Simulation summary

1. (0001) NaZn4As3 surface in R-3m: DFT-r2SCAN surface energy 0.46 J/m²
2. KTlS in P21/m: r²SCAN+rVV10 energy of the cheapest swap of two unlike atoms 0.47 eV
3. (103) Sc3SbS surface in Pnma: r²SCAN+rVV10 work function 3.32 eV
4. (100) ordered Ga0.25Al0.75P surface in P-43m: DFT-r2SCAN (remark: on (100), next to Al and P) energy of H2's fragments side by side in r2SCAN -0.81 eV
5. MnCuAl2 in I4/mmm: DFT-r2SCAN volume 13.4 Å³ per atom
6. CuNb8Mo3O30(O2) in P1, (001) facet: DFT-r2SCAN (remark: may be polar) surface energy 0.49 J/m²
7. (102) BeInAlTe4 surface in I-4, against: ZnTe: r²SCAN+rVV10 semilocal ionisation energy 5.67 eV, semilocal electron affinity 4.32 eV
8. Ta3SiC in Cmcm, (130) surface: RPBE adsorption energy of N by RPBE -1.44 eV
9. Er2FeIr3 in P63/mmc: DFT-r2SCAN (remark: 4f levels left out) computed band gap 0.00 eV
10. (210) ordered Hg0.25Zn0.75Se surface in Pmn21: DFT-r2SCAN surface energy 0.31 J/m²
11. RhCu2 in P-3m1, (01-11) surface: DFT-r2SCAN surface energy 1.74 J/m²
12. ordered GaSb0.25P0.75 in I-42m: r²SCAN+rVV10 net moment 0.00 μB per atom
13. La36Mo5TeO72 in P-1: DFT-r2SCAN density 6.14 g/cm³, energy above competing phases 7 meV/atom, cohesive energy 6.71 eV/atom
14. Na2GeO3 in Cmc21: r²SCAN+rVV10 energy of formation -1.98 eV per atom
15. (001) HoAu2Zn9 surface in I41/amd: DFT-r2SCAN surface energy 1.17 J/m²
16. (100) BaZnGa3 surface in I4mm: DFT-r2SCAN surface energy 0.79 J/m²